Simulation summary

LAK predicts that orthorhombic CaPbSn2O6 (Amm2, #38) (remark: doubtful: it includes the strain energy of another functional's geometry) has a formation energy per atom of -2.06 eV/atom.
PET-OMAD-S (machine-learned potential) gives cubic Cd4TeSe3 (P-43m, #215) a formation energy per atom of -0.51 eV/atom.
optB88-vdW predicts that MgGe2PbO5 (P3m1) (remark: doubtful: it includes the strain energy of another functional's geometry) has a formation energy per atom of -1.30 eV/atom.
r2SCAN+rVV10 predicts that orthorhombic BaCuO2 (barium cuprate) (Cmmm, #65) (remark: doubtful: it includes the strain energy of another functional's geometry) has a formation energy per atom of -1.84 eV/atom.